DFT results

With r2SCAN on r2SCAN+rVV10 geometries, we obtain for Si-substituted 2H-MoS2 (P63/mmc, 2.08% of S replaced, N_Si = 7.7×10²⁰ cm⁻³) (bulk layered crystal, periodic array of neutral dopants, at the undoped r2SCAN+rVV10 lattice, no spin-orbit coupling) (remark: not checked against measurements) a relative valence-band velocity after folding correction, at a hole filling of one per dopant of 0.73, an unfolded valence-band spectral weight retained at the filling level for one hole per dopant atom of 65 %, a valence-band weight on Si at the depth one hole per dopant would empty the band to of 3.9 % and a pristine-crystal projected weight of the VB on the substituted atom at the level one hole per dopant would reach of 0.7 %.

Calculations on GaAlAs2:Te (P-4m2, [Te] = 3.4×10²⁰ cm⁻³, 1.56% of As sites) (ordered alloy, periodic array of neutral dopants, at the undoped r2SCAN lattice, no spin-orbit coupling) with r²SCAN (remark: not checked against measurements) yield a band velocity at the Fermi surface normalized to the undoped band's (corrected for the dopant array's band folding) of 1, a spectral weight of the unfolded band at the Fermi surface of 99 %, a proportion of the band's wavefunction weight on Te sites at E = E_F of 1.5 % and a percentage contribution of the replaced atom to the undoped band at the Fermi level of 0.6 %.

Calculations on MgZnO2 (Pmc21) with Ge on 6.25% of the Zn sites (1.3×10²¹ cm⁻³) (ordered alloy, periodic array of neutral dopants, at the undoped r2SCAN lattice, site symmetry m, no spin-orbit coupling) with TASK on r2SCAN geometries (remark: not checked against measurements; another form is close in energy, and other methods may prefer it) yield a zone-folding-corrected conduction-band group velocity relative to the undoped band's, at the Fermi level that one electron per dopant would give of 0.92, a fraction of spectral weight remaining in the unfolded conduction band at the one-electron-per-dopant filling level of 79 %, a Ge-derived fraction of the conduction band (CB) at the nominal Fermi level for one electron per impurity of 3.6 % and a fraction of the conduction band on the replaced host atom prior to doping, at the filling level for one electron per dopant of 2.1 %.

With r²SCAN, we obtain for AlSb (F-43m) with a substitutional sulfur concentration of 1.1×10²¹ cm⁻³ (6.25% of the antimony sublattice) (periodic array of neutral dopants, at the undoped r2SCAN+rVV10 lattice, no spin-orbit coupling) (remark: not checked against measurements; its carriers are neither clearly free nor bound) a zone-folding-corrected conduction-band group velocity relative to the undoped band's, at the Fermi level that one electron per dopant would give of 0.87, a fraction of spectral weight remaining in the unfolded conduction band at the one-electron-per-dopant filling level of 56 %, a S-derived fraction of the conduction band (CB) at the nominal Fermi level for one electron per impurity of 8.0 % and a fraction of the conduction band on the replaced host atom prior to doping, at the filling level for one electron per dopant of 3.4 %.

With LAK on r2SCAN+rVV10 geometries, we obtain for 2H-MoTe2 (P63/mmc) with O on 6.25% of the Te sites (1.6×10²¹ cm⁻³) (bulk layered crystal, periodic array of neutral dopants, at the undoped r2SCAN+rVV10 lattice, no spin-orbit coupling) (remark: not checked against measurements) a zone-folding-corrected conduction-band group velocity relative to the undoped band's, at the Fermi level that one electron per dopant would give of 0.64, a fraction of spectral weight remaining in the unfolded conduction band at the one-electron-per-dopant filling level of 75 %, an O-derived fraction of the conduction band (CB) at the nominal Fermi level for one electron per impurity of 1.5 % and a fraction of the conduction band on the replaced host atom prior to doping, at the filling level for one electron per dopant of 1.1 %.

With HSE06 on r2SCAN geometries, we obtain for SiGe (F-43m) with a substitutional oxygen concentration of 1.5×10²¹ cm⁻³ (6.25% of the silicon sublattice) (ordered alloy, periodic array of neutral dopants, at the undoped r2SCAN lattice, site symmetry mm2, no spin-orbit coupling) (remark: not checked against measurements; the host is distorted throughout the cell; another form is close in energy, and other methods may prefer it) a zone-folding-corrected conduction-band group velocity relative to the undoped band's, at the Fermi level that one electron per dopant would give of 0.90, a fraction of spectral weight remaining in the unfolded conduction band at the one-electron-per-dopant filling level of 70 %, an O-derived fraction of the conduction band (CB) at the nominal Fermi level for one electron per impurity of 2.6 % and a fraction of the conduction band on the replaced host atom prior to doping, at the filling level for one electron per dopant of 3.0 %.

Calculations on Sb-doped GaN (P63mc, 1.39% of N sites substituted, 6.1×10²⁰ cm⁻³) (periodic array of neutral dopants, at the undoped r2SCAN lattice, no spin-orbit coupling) with LAK on r2SCAN geometries (remark: not checked against measurements) yield a zone-folding-corrected conduction-band group velocity relative to the undoped band's, at the Fermi level that one electron per dopant would give of 0.99, a fraction of spectral weight remaining in the unfolded conduction band at the one-electron-per-dopant filling level of 95 %, a Sb-derived fraction of the conduction band (CB) at the nominal Fermi level for one electron per impurity of 0.7 % and a fraction of the conduction band on the replaced host atom prior to doping, at the filling level for one electron per dopant of 0.9 %.

With TASK on r2SCAN geometries, we obtain for SiC (polytype 3C, space group F-43m, dopant Ti, Si-site dopant occupancy 3.12%, concentration 1.5×10²¹ cm⁻³) (periodic array of neutral dopants, at the undoped r2SCAN lattice, no spin-orbit coupling) (remark: not checked against measurements) a zone-folding-corrected conduction-band group velocity relative to the undoped band's, at the Fermi level that one electron per dopant would give of 0.89, a fraction of spectral weight remaining in the unfolded conduction band at the one-electron-per-dopant filling level of 86 %, a Ti-derived fraction of the conduction band (CB) at the nominal Fermi level for one electron per impurity of 18 % and a fraction of the conduction band on the replaced host atom prior to doping, at the filling level for one electron per dopant of 2.3 %.

Calculations on γ-InSe (R3m) with P on 3.12% of the Se sites (5.3×10²⁰ cm⁻³) (bulk layered crystal, periodic array of neutral dopants, site beside 3 In (in its layer's lower half, along z), at the undoped r2SCAN+rVV10 lattice, site symmetry 3m, no spin-orbit coupling) with HSE06 on r2SCAN+rVV10 geometries (remark: not checked against measurements; another form is close in energy, and other methods may prefer it; the mass is rough, as the band is strongly mixed) yield a band velocity at the Fermi surface normalized to the undoped band's (corrected for the dopant array's band folding) of 1.01.

With LAK on r2SCAN geometries, we obtain for MgZnO2 (Pmc21) with 6.25% of the Zn sites occupied by Ta (1.3×10²¹ cm⁻³) (ordered alloy, periodic array of neutral dopants, at the undoped r2SCAN lattice, site symmetry m, no spin-orbit coupling) (remark: not checked against measurements; another form is close in energy, and other methods may prefer it; its carriers are neither clearly free nor bound) a zone-folding-corrected conduction-band group velocity relative to the undoped band's, at the Fermi level that one electron per dopant would give of 0.79, a fraction of spectral weight remaining in the unfolded conduction band at the one-electron-per-dopant filling level of 63 %, a Ta-derived fraction of the conduction band (CB) at the nominal Fermi level for one electron per impurity of 17 % and a fraction of the conduction band on the replaced host atom prior to doping, at the filling level for one electron per dopant of 2.0 %.

With HSE06 on r2SCAN geometries, we obtain for GaSb (F-43m) with Mg on 6.25% of the Ga sites (1.1×10²¹ cm⁻³) (periodic array of neutral dopants, at the undoped r2SCAN+rVV10 lattice, no spin-orbit coupling) (remark: not checked against measurements) a band velocity at the Fermi surface normalized to the undoped band's (corrected for the dopant array's band folding) of 0.95, a spectral weight of the unfolded band at the Fermi surface of 90 %, a proportion of the band's wavefunction weight on Mg sites at E = E_F of 0.8 % and a percentage contribution of the replaced atom to the undoped band at the Fermi level of 1.5 %.

Calculations on Cl-doped wurtzite CdS (P6₃mc) with Cl on 2.78% of the S sites (5.5×10²⁰ cm⁻³) (periodic array of neutral dopants, at the undoped r2SCAN+rVV10 lattice, no spin-orbit coupling) with TASK on r2SCAN geometries (remark: not checked against measurements) yield a band velocity at the Fermi surface normalized to the undoped band's (corrected for the dopant array's band folding) of 0.99, a spectral weight of the unfolded band at the Fermi surface of 97 %, a proportion of the band's wavefunction weight on Cl sites at E = E_F of 1.3 % and a percentage contribution of the replaced atom to the undoped band at the Fermi level of 1.3 %.

Calculations on SiGe (F-43m) at a substitutional O doping level of 7.3×10²⁰ cm⁻³ (Ge-site dopant fraction x = 3.12%) (ordered alloy, periodic array of neutral dopants, at the undoped r2SCAN lattice, site symmetry mm2, no spin-orbit coupling) with HSE06 on r2SCAN geometries (remark: not checked against measurements) yield a zone-folding-corrected conduction-band group velocity relative to the undoped band's, at the Fermi level that one electron per dopant would give of 0.95, a fraction of spectral weight remaining in the unfolded conduction band at the one-electron-per-dopant filling level of 76 %, an O-derived fraction of the conduction band (CB) at the nominal Fermi level for one electron per impurity of 1.7 % and a fraction of the conduction band on the replaced host atom prior to doping, at the filling level for one electron per dopant of 1.7 %.

With r²SCAN, we obtain for InN (P63mc) with Ge on 2.78% of the In sites (8.9×10²⁰ cm⁻³) (periodic array of neutral dopants, at the undoped r2SCAN lattice, no spin-orbit coupling) (remark: not checked against measurements) a band velocity at the Fermi surface normalized to the undoped band's (corrected for the dopant array's band folding) of 1, a spectral weight of the unfolded band at the Fermi surface of 97 %, a proportion of the band's wavefunction weight on Ge sites at E = E_F of 1.0 % and a percentage contribution of the replaced atom to the undoped band at the Fermi level of 1.1 %.

With LAK on r2SCAN geometries, we obtain for InAlP2:Mg (P-4m2, [Mg] = 6.8×10²⁰ cm⁻³, 6.25% of Al sites) (ordered alloy, periodic array of neutral dopants, at the undoped r2SCAN lattice, no spin-orbit coupling) (remark: not checked against measurements) a band velocity at the Fermi surface normalized to the undoped band's (corrected for the dopant array's band folding) of 0.97, a spectral weight of the unfolded band at the Fermi surface of 92 %, a proportion of the band's wavefunction weight on Mg sites at E = E_F of 0.5 % and a percentage contribution of the replaced atom to the undoped band at the Fermi level of 0.4 %.

Calculations on GaAs (F-43m) with a substitutional antimony concentration of 1.4×10²¹ cm⁻³ (6.25% of the arsenic sublattice) (periodic array of neutral dopants, at the undoped r2SCAN lattice, no spin-orbit coupling) with LAK on r2SCAN geometries (remark: not checked against measurements) yield a zone-folding-corrected conduction-band group velocity relative to the undoped band's, at the Fermi level that one electron per dopant would give of 1.01, a fraction of spectral weight remaining in the unfolded conduction band at the one-electron-per-dopant filling level of 97 %, a Sb-derived fraction of the conduction band (CB) at the nominal Fermi level for one electron per impurity of 2.8 % and a fraction of the conduction band on the replaced host atom prior to doping, at the filling level for one electron per dopant of 2.4 %.

Calculations on cubic BN (F-43m) with Be on 6.25% of the B sites (5.3×10²¹ cm⁻³) (periodic array of neutral dopants, at the undoped r2SCAN lattice, no spin-orbit coupling) with TASK on r2SCAN geometries (remark: not checked against measurements) yield a band velocity at the Fermi surface normalized to the undoped band's (corrected for the dopant array's band folding) of 0.93, a spectral weight of the unfolded band at the Fermi surface of 85 %, a proportion of the band's wavefunction weight on Be sites at E = E_F of 3.5 % and a percentage contribution of the replaced atom to the undoped band at the Fermi level of 1.0 %.

Calculations on B-doped GaN (P63mc, 1.39% of Ga sites substituted, 6.1×10²⁰ cm⁻³) (periodic array of neutral dopants, at the undoped r2SCAN lattice, no spin-orbit coupling) with r²SCAN (remark: not checked against measurements) yield a zone-folding-corrected conduction-band group velocity relative to the undoped band's, at the Fermi level that one electron per dopant would give of 0.99, a fraction of spectral weight remaining in the unfolded conduction band at the one-electron-per-dopant filling level of 99 %, a B-derived fraction of the conduction band (CB) at the nominal Fermi level for one electron per impurity of 0.3 % and a fraction of the conduction band on the replaced host atom prior to doping, at the filling level for one electron per dopant of 0.5 %.

With LAK on r2SCAN geometries, we obtain for MgZnO2 (Pmc21) with W on 3.12% of the Mg sites (6.6×10²⁰ cm⁻³) (ordered alloy, periodic array of neutral dopants, at the undoped r2SCAN lattice, site symmetry m, no spin-orbit coupling) (remark: not checked against measurements; another form is close in energy, and other methods may prefer it) a band velocity at the Fermi surface normalized to the undoped band's (corrected for the dopant array's band folding) of 0.94, a spectral weight of the unfolded band at the Fermi surface of 88 %, a proportion of the band's wavefunction weight on W sites at E = E_F of 6.4 % and a percentage contribution of the replaced atom to the undoped band at the Fermi level of 0.3 %.

With TASK on r2SCAN geometries, we obtain for Zn2SnO4 (P4122):Ge_Zn 6.25%, 1.5×10²¹ cm⁻³ (periodic array of neutral dopants, site beside 4 O, at the undoped r2SCAN lattice, site symmetry 2, no spin-orbit coupling) (remark: not checked against measurements; another form is close in energy, and other methods may prefer it) a zone-folding-corrected conduction-band group velocity relative to the undoped band's, at the Fermi level that one electron per dopant would give of 0.90, a fraction of spectral weight remaining in the unfolded conduction band at the one-electron-per-dopant filling level of 80 %, a Ge-derived fraction of the conduction band (CB) at the nominal Fermi level for one electron per impurity of 3.2 % and a fraction of the conduction band on the replaced host atom prior to doping, at the filling level for one electron per dopant of 1.8 %.

Calculations on GaAs (F-43m) at a substitutional Al doping level of 3.4×10²⁰ cm⁻³ (Ga-site dopant fraction x = 1.56%) (periodic array of neutral dopants, at the undoped r2SCAN lattice, no spin-orbit coupling) with LAK on r2SCAN geometries (remark: not checked against measurements) yield a zone-folding-corrected conduction-band group velocity relative to the undoped band's, at the Fermi level that one electron per dopant would give of 1, a fraction of spectral weight remaining in the unfolded conduction band at the one-electron-per-dopant filling level of 99 %, an Al-derived fraction of the conduction band (CB) at the nominal Fermi level for one electron per impurity of 0.3 % and a fraction of the conduction band on the replaced host atom prior to doping, at the filling level for one electron per dopant of 0.9 %.

Calculations on GaSb (F-43m) with a substitutional silicon concentration of 1.1×10²¹ cm⁻³ (6.25% of the gallium sublattice) (periodic array of neutral dopants, at the undoped r2SCAN+rVV10 lattice, no spin-orbit coupling) with TASK on r2SCAN geometries (remark: not checked against measurements) yield a band velocity at the Fermi surface normalized to the undoped band's (corrected for the dopant array's band folding) of 0.99, a spectral weight of the unfolded band at the Fermi surface of 88 %, a proportion of the band's wavefunction weight on Si sites at E = E_F of 6.2 % and a percentage contribution of the replaced atom to the undoped band at the Fermi level of 2.9 %.

Calculations on Sc-doped ZnO (P63mc, 1.39% of Zn sites substituted, 5.9×10²⁰ cm⁻³) (periodic array of neutral dopants, at the undoped r2SCAN lattice, no spin-orbit coupling) with r²SCAN (remark: not checked against measurements) yield a band velocity at the Fermi surface normalized to the undoped band's (corrected for the dopant array's band folding) of 0.99, a spectral weight of the unfolded band at the Fermi surface of 99 %, a proportion of the band's wavefunction weight on Sc sites at E = E_F of 0.5 % and a percentage contribution of the replaced atom to the undoped band at the Fermi level of 0.6 %.

With LAK on r2SCAN geometries, we obtain for P-substituted AlN (P63mc, N-site dopant fraction 2.78%, dopant concentration 1.3×10²¹ cm⁻³) (periodic array of neutral dopants, at the undoped r2SCAN lattice, no spin-orbit coupling) (remark: not checked against measurements) a zone-folding-corrected conduction-band group velocity relative to the undoped band's, at the Fermi level that one electron per dopant would give of 0.96, a fraction of spectral weight remaining in the unfolded conduction band at the one-electron-per-dopant filling level of 81 %, a P-derived fraction of the conduction band (CB) at the nominal Fermi level for one electron per impurity of 2.2 % and a fraction of the conduction band on the replaced host atom prior to doping, at the filling level for one electron per dopant of 0.9 %.